Relaxed structures from a DFT study of interstitial O near the interface of monoclinic ZrO2(001) on amorphous SiO2

They can include metastable forms and reference structures, such as a clean host or a free molecule. Learned potentials proposed many of the starting structures, and made any amorphous part.

A periodic cell (O357Si78Zr100, charge -2), relaxed in HSE06:
535
Lattice="11.6852 11.6515 0 -11.4247 11.6515 0 0 0 26.6745" pbc="T T T"
O 0.547 4.129 0.102
O 2.9 8.717 0.149
O -3.531 8.896 0.132
O 8.021 8.898 0.116
O -8.052 11.431 0.107
O 3.495 11.43 0.107
O 0.677 15.78 0.101
O 3.029 20.366 0.133
O -0.933 1.846 0.151
O 1.182 6.82 0.237
O -0.82 13.505 0.163
O 1.319 18.465 0.243
O -5.163 15.847 0.364
O 6.389 15.836 0.35
O 0.6 9.397 0.548
O -8.609 13.963 0.548
O 2.942 13.963 0.539
O 0.733 21.045 0.538
O -1.818 5.366 0.555
O 7.659 11.934 0.648
O -1.694 17.014 0.551
Zr -5.792 11.495 0.717
Zr 5.772 11.498 0.683
O -3.903 11.921 0.701
O -6.092 7.091 0.847
O 5.466 7.089 0.847
Zr 3.545 6.835 1.05
Zr -1.462 9.088 1.022
Zr 3.669 18.483 1.046
Zr -1.334 20.738 1.01
Zr 0.821 2.266 1.284
Zr -3.703 4.522 1.292
Zr 0.944 13.914 1.285
Zr -3.571 16.173 1.306
Zr 9.34 12.452 1.443
Zr -6.613 14.879 1.45
Zr 4.932 14.87 1.419
Zr -2.217 12.454 1.472
Zr 0.152 5.649 1.632
Zr -9.1 10.201 1.592
Zr 2.45 10.199 1.602
Zr 0.28 17.301 1.633
Zr -4.678 8.047 1.712
Zr 6.876 8.058 1.708
O 3.691 4.926 1.806
O -10.193 11.989 1.816
O 1.355 11.986 1.82
O 3.825 16.576 1.799
O -5.62 9.814 1.919
O 5.928 9.824 1.906
O -3.024 14.364 1.869
O 8.542 14.369 1.852
O -0.689 19.074 2.037
O -0.808 7.426 2.054
O -1.345 10.792 2.443
O 10.214 10.799 2.433
O -5.894 13.131 2.414
O 5.649 13.125 2.373
O -3.744 6.222 2.501
O -3.606 17.879 2.506
O 0.934 3.83 2.591
O -8.226 8.467 2.616
O 3.33 8.46 2.623
O 1.06 15.482 2.584
O 8.709 8.749 2.739
O -0.615 1.77 2.789
O 1.769 6.336 2.824
O -2.844 8.734 2.763
O -7.626 11.069 2.812
O 3.915 11.059 2.82
O -0.49 13.427 2.787
O 1.905 17.99 2.816
O -5.044 15.702 2.884
O 6.513 15.696 2.872
O -1.123 5.175 3.265
O 1.274 9.835 3.307
O 8.342 12.233 3.312
O -7.832 14.541 3.281
O 3.715 14.534 3.259
O -0.966 16.849 3.297
O 1.414 21.5 3.299
O -3.179 12.242 3.38
O -5.594 7.664 3.547
O 5.969 7.672 3.545
Zr -11.173 11.682 3.709
Zr 0.362 11.671 3.709
Zr 7.364 13.983 3.749
Zr 2.81 16.315 3.742
Zr 2.684 4.669 3.755
Zr -1.956 7.042 3.771
Zr 4.906 9.447 3.8
Zr -6.645 9.453 3.8
Zr -4.182 13.995 3.78
Zr -1.833 18.71 3.763
Zr 8.758 10.412 4.128
Zr -7.384 12.735 4.082
Zr 4.152 12.729 4.059
Zr -0.582 3.401 4.211
Zr -5.16 5.749 4.217
Zr 1.814 8.021 4.178
Zr -2.805 10.388 4.153
Zr -0.455 15.054 4.218
Zr -5.017 17.402 4.233
Zr 1.95 19.681 4.171
O -9.439 12.466 4.445
O 2.103 12.454 4.441
O 4.392 5.457 4.511
O -4.824 10.136 4.499
O 6.74 10.142 4.49
O -2.462 14.784 4.541
O 4.523 17.091 4.513
O -2.596 3.067 4.557
O -0.204 7.609 4.615
O -0.074 19.311 4.577
O 1.334 3.694 5.145
O -0.912 10.659 5.078
O 10.644 10.683 5.074
O -5.483 12.998 5.099
O 6.044 13.009 5.057
O 1.47 15.354 5.129
O -3.256 5.993 5.16
O -7.857 8.35 5.202
O 3.685 8.35 5.203
O -3.116 17.667 5.167
O -0.267 1.502 5.387
O 2.122 6.139 5.445
O -2.482 8.444 5.43
O -7.102 10.831 5.392
O 4.455 10.826 5.389
O -0.158 13.135 5.358
O -4.718 15.475 5.442
O 6.829 15.468 5.435
O 2.264 17.814 5.431
O -2.36 20.137 5.394
O 3.766 13.732 5.931
O 1.534 20.735 5.942
O -0.954 4.447 6.002
O 1.392 9.062 5.952
O -3.182 11.291 6.028
O 8.372 11.432 5.952
O -7.768 13.732 5.952
O -5.521 6.648 6.1
O 6.026 6.666 6.096
O -0.802 16.019 6.085
Zr 1.651 1.772 6.341
Zr 6.36 11.066 6.348
Zr 1.748 13.411 6.324
Zr -2.988 4.103 6.411
Zr 3.986 6.422 6.434
Zr -0.584 8.688 6.412
Zr -5.196 11.06 6.378
Zr 4.126 18.079 6.429
Zr -0.46 20.39 6.371
Zr -2.837 15.704 6.471
Zr -1.433 12.069 6.746
Zr 0.803 5.127 6.836
Zr -8.39 9.76 6.791
Zr 3.146 9.758 6.801
Zr 10.133 12.101 6.752
Zr -6.004 14.431 6.797
Zr 5.496 14.435 6.755
Zr 0.953 16.825 6.823
Zr -3.637 19.078 6.829
Zr -3.771 7.412 6.853
O -2.521 13.778 7.045
O -4.774 9.183 7.142
O 6.795 9.22 7.127
O -9.365 11.562 7.074
O 2.178 11.562 7.08
O 4.42 4.583 7.169
O 9.214 13.937 7.193
O 4.558 16.233 7.17
O -0.008 18.615 7.216
O -0.106 6.928 7.306
O -0.567 10.353 7.677
O -5.155 12.706 7.737
O 6.387 12.732 7.689
O 1.797 15.057 7.729
O -0.437 22.055 7.675
O 1.669 3.413 7.751
O -2.91 5.708 7.825
O -7.502 8.055 7.807
O 4.042 8.05 7.806
O -2.756 17.395 7.811
O 0.233 12.976 7.93
O 0.143 1.315 8.002
O -6.692 10.612 7.988
O 4.848 10.617 7.976
O -4.338 15.326 8.034
O 7.232 15.305 8.044
O 2.494 5.983 8.073
O -2.093 8.238 8.118
O 2.665 17.65 8.054
O -1.961 19.952 8.055
O 2.032 9.402 8.547
O 9.033 11.763 8.544
O 2.185 21.068 8.542
O -7.088 14.132 8.594
O 4.438 14.116 8.57
O -0.293 4.77 8.68
O -4.823 7.1 8.744
O 6.733 7.127 8.707
O -2.383 11.772 8.666
O 0.099 16.628 8.726
Zr -10.406 11.244 8.934
Zr 1.069 11.233 8.928
Zr 3.375 4.27 9.017
Zr -5.817 8.898 9.006
Zr 5.734 8.902 8.989
Zr 8.121 13.555 8.959
Zr 3.485 15.913 9.02
Zr -3.268 13.567 9.075
Zr -1.075 18.282 9.107
Zr -1.197 6.586 9.17
O -1.751 14.925 9.23
Zr -6.61 12.291 9.35
Zr 4.849 12.274 9.342
Zr 0.278 14.657 9.312
Zr 0.179 2.939 9.427
Zr 9.485 9.948 9.393
Zr -4.244 16.92 9.445
Zr -4.386 5.261 9.489
Zr 2.516 7.652 9.507
Zr -2.069 9.889 9.456
Zr 2.669 19.307 9.493
O 7.484 9.64 9.748
O -8.648 11.947 9.691
O 2.839 11.899 9.719
O -4.092 9.644 9.755
O -1.821 2.452 9.946
O 5.278 16.585 9.908
O -6.282 16.654 9.872
O 0.688 18.944 9.934
O 0.547 7.215 10.011
O -0.059 21.938 10.233
O 2.045 3.235 10.341
O -0.188 10.244 10.26
O 6.761 12.528 10.282
O 2.19 14.903 10.336
O -7.086 7.818 10.443
O 4.45 7.831 10.428
O -4.74 12.503 10.351
O -2.523 5.452 10.466
O 0.554 12.766 10.474
O -2.42 17.26 10.472
O 0.524 1.033 10.611
O -6.348 10.319 10.579
O 5.214 10.313 10.559
O 7.555 14.975 10.582
O -4.093 15.094 10.59
O 2.862 5.657 10.661
O 2.999 17.327 10.657
O -1.602 19.713 10.754
O -1.735 7.992 10.853
O -2.171 13.355 10.988
O -7.008 13.301 11.128
O 4.48 13.292 11.111
O 2.284 20.605 11.147
O 2.146 8.945 11.155
O 9.058 11.095 11.164
O -0.209 3.916 11.303
O -2.481 10.745 11.322
O -0.086 15.49 11.259
Zr -2.133 15.357 11.488
O -4.797 6.136 11.573
Zr 7.152 10.554 11.64
Zr 2.391 12.848 11.574
Zr -9.016 12.89 11.559
O -4.684 17.877 11.579
Zr -2.255 3.666 11.656
Zr 4.771 5.985 11.658
Zr -4.423 10.516 11.7
Zr 4.881 17.625 11.672
Zr 0.159 8.435 11.838
Zr -0.9 11.943 11.811
Zr 6.297 13.88 11.823
Zr 0.267 20.028 11.75
Zr 10.852 11.687 11.872
Zr -5.128 13.861 11.883
Zr -7.656 9.556 11.955
Zr 3.899 9.552 11.958
Zr 1.708 16.268 12.03
Zr 1.587 4.646 12.061
O -4.097 8.734 12.404
O 7.645 8.851 12.385
O -8.515 11.242 12.368
O 3.137 11.258 12.369
Zr -2.922 18.743 12.389
Zr -3.081 7.08 12.454
O 5.151 15.518 12.541
O 1.492 6.947 12.601
O -6.3 15.525 12.576
O 1.598 18.61 12.578
O -0.343 21.621 12.724
O -0.308 10.126 12.819
O 2.613 2.928 12.876
O 7.385 12.37 12.922
O 9.819 13.344 12.897
O 2.682 14.555 12.887
O -7.544 7.776 13.049
O 4.038 7.76 13.046
O 0.856 12.205 12.974
O -4.185 12.276 13.029
O -2.084 5.007 13.142
O 5.568 10.598 13.11
O -3.534 14.615 13.069
O 7.796 14.778 13.096
O -2.007 16.654 13.07
O -6.082 10.59 13.178
O -0.855 18.789 13.21
O 3.327 5.426 13.267
O -0.977 7.174 13.3
O -10.767 12.29 13.251
O 3.414 17.102 13.284
O -1.609 12.841 13.507
Si 2.755 6.912 13.611
Si 4.143 14.736 13.571
Si -7.355 14.779 13.579
O 0.584 16.485 13.613
Si 2.843 18.593 13.597
O 0.499 4.861 13.678
O 4.916 13.238 13.654
O -6.594 13.268 13.67
Si 8.407 13.404 13.705
Si -3.094 13.247 13.849
Si -0.772 17.277 13.921
Si -0.851 5.661 13.993
O 1.608 9.546 14.121
Si 0.641 10.983 14.112
Si 5.183 11.678 14.249
Si -6.394 11.717 14.296
O 1.681 21.518 14.3
O -3.458 6.936 14.436
O -3.29 18.652 14.395
Si -10.794 11.321 14.526
O 3.97 11.005 15.021
O 2.361 7.292 15.136
O -0.676 10.827 15.127
O 10.813 11.033 15.12
O -7.709 11.217 15.055
O -7.513 15.208 15.09
O 4.072 15.222 15.068
O 2.408 19.096 15.081
O 1.551 11.777 15.333
O 8.296 13.368 15.333
O 6.247 11.902 15.435
O -3.381 13.407 15.449
Si 1.631 8.696 15.517
O -5.376 11.872 15.53
O -0.915 17.063 15.53
O -1.014 5.404 15.594
Si 1.741 20.492 15.566
O 9.042 9.114 15.693
O -2.48 8.979 15.765
O -10.012 11.962 15.817
Si -3.143 19.323 15.833
Si -3.302 7.586 15.887
O 0.111 8.514 16.014
Si -1.063 9.649 16.12
Si 2.784 11.12 16.093
O 0.213 20.354 16.057
Si -0.995 21.452 16.105
Si -8.684 11.181 16.319
Si 6.991 13.033 16.289
Si -4.654 13.031 16.38
O -4.754 7.871 16.522
O 6.83 7.878 16.503
O 6.077 14.366 16.545
Si 4.688 15.225 16.543
O 2.449 9.595 16.588
O -5.575 14.353 16.642
Si -6.941 15.227 16.582
O -9.045 9.626 16.673
O 4.652 5.139 16.928
O 4.852 16.785 16.916
O -2.352 18.491 17.01
Si -1.266 5.773 17.143
O -2.59 6.686 17.065
Si -1.101 17.478 17.075
O 3.317 11.964 17.36
O -8.085 14.589 17.526
O 3.546 14.597 17.487
O -1.151 10.205 17.629
O 10.332 10.371 17.599
O -8.053 11.925 17.593
O 0.243 18.209 17.611
O 0.011 6.576 17.725
O -6.978 7.711 17.722
O 4.583 7.729 17.688
O 7.323 12.383 17.737
Si 6.09 8.341 17.842
O -4.3 12.395 17.823
Si -5.476 8.336 17.869
Si 4.124 6.204 18.026
O -5.267 9.927 17.987
O 6.32 9.931 17.954
Si 4.295 17.819 18.034
O 2.537 6.113 18.232
O -1.333 16.292 18.202
O 2.712 17.704 18.241
O -1.44 4.558 18.252
Si 3.083 13.269 18.265
Si -8.412 13.283 18.401
O 1.533 13.327 18.686
O 1.454 1.595 18.789
Si -4.528 11.116 18.803
Si 7.045 11.134 18.759
Si 1.261 18.043 18.844
Si 1.101 6.406 18.891
Si -1.446 10.617 19.14
Si 10.098 10.652 19.154
O -4.918 7.724 19.277
O 6.627 7.724 19.259
O 4.878 5.753 19.382
O -3.056 10.718 19.376
O 8.492 10.745 19.403
O 5.055 17.368 19.385
O -0.692 12.008 19.462
O 10.866 12.012 19.55
O 4.047 13.211 19.545
O -7.44 13.331 19.676
Si -0.689 16.011 19.693
O 1.339 19.396 19.708
Si -0.79 4.334 19.75
O 0.592 5.184 19.824
O 1.193 7.749 19.76
O 0.7 16.846 19.778
Si 0.335 1.411 19.943
O 5.994 11.466 19.944
Si 0.438 13.088 19.852
O -5.564 11.441 20.006
O -0.363 14.472 20.021
O -0.648 21.122 20.04
O -0.434 2.808 20.104
Si 6.099 6.478 20.138
O -0.792 9.496 20.12
Si -5.434 6.472 20.151
O -4.198 5.476 20.379
O -4.1 17.117 20.363
O -9.769 10.154 20.522
O 1.785 10.16 20.52
Si 0.662 8.983 20.621
Si 4.9 12.423 20.647
Si 0.798 20.619 20.584
Si -6.621 12.425 20.724
O -1.782 4.81 20.942
O -1.668 16.487 20.896
O 1.256 12.61 21.193
O -10.294 12.579 21.29
O 5.821 13.475 21.446
Si -3.238 4.998 21.584
O -6.065 6.888 21.594
O 5.483 6.88 21.592
Si -9.37 11.275 21.639
Si 2.168 11.315 21.605
O -7.777 11.624 21.572
O 3.769 11.647 21.551
O -5.674 13.418 21.563
Si -3.116 16.664 21.559
O -6.198 15.914 22.107
O 5.345 15.935 22.099
O 0.653 20.192 22.145
O 0.543 8.558 22.182
O -3.695 15.248 22.164
O 7.837 15.232 22.155
Si -5.201 14.68 22.43
Si 6.319 14.676 22.381
Si 5.072 5.768 22.695
O -3.228 6.174 22.727
Si 5.198 17.434 22.699
O -3.099 17.846 22.696
O -9.801 10.642 23.086
O 1.72 10.713 23.067
O 3.59 5.898 23.263
O 3.714 17.566 23.262
Si 0.769 9.442 23.513
Si 0.893 21.045 23.499
O 6.151 14.085 23.888
O -5.49 5.924 23.962
Si -4.069 6.656 24.048
O -5.354 14.143 23.959
O -5.349 17.57 23.952
Si -3.932 18.311 24.028
O -0.522 21.568 24.049
O -0.655 9.935 24.068
O -4.31 8.23 24.315
O 7.249 8.233 24.295
O 10.377 12.359 24.44
O -0.207 3.009 24.528
O 1.749 4.688 24.477
O -1.206 12.369 24.455
O -0.084 14.658 24.532
O 1.878 16.33 24.469
O -3.162 10.485 24.582
O 8.402 10.486 24.567
Si 3.253 5.205 24.697
O 1.376 8.529 24.698
O -7.858 13.121 24.688
O 3.657 13.11 24.674
Si 3.38 16.85 24.686
O 1.483 20.124 24.686
O -0.716 5.542 24.854
Si -1.645 10.87 24.911
Si 9.922 10.863 24.894
O -0.58 17.194 24.853
Si -6.578 14.111 24.997
Si 4.951 14.087 24.955
O -7.224 15.582 25.043
O 4.333 15.57 25.004
Si 0.357 4.387 25.169
Si 0.488 16.035 25.168
Si -0.339 1.625 25.309
O -3.285 6.078 25.343
Si -0.228 13.28 25.321
O -3.146 17.73 25.319
Si -4.169 9.476 25.371
Si 7.391 9.477 25.351
O -10.26 12.733 25.745
O -5.494 10.278 25.798
O 6.062 10.277 25.77
O 1.273 12.73 25.762
O 3.464 6.236 25.864
Si -1.757 6.266 25.857
Si -1.627 17.914 25.851
O 3.597 17.863 25.868
O -1.319 7.778 26.099
Si -8.63 12.764 26.074
Si 2.908 12.757 26.072
O -1.187 19.426 26.092
Si 1.402 8.307 26.296
Si 1.529 19.948 26.29
O 5.404 13.507 26.414
O 10.061 10.849 26.509
O -1.502 10.853 26.525
O -6.141 13.516 26.455
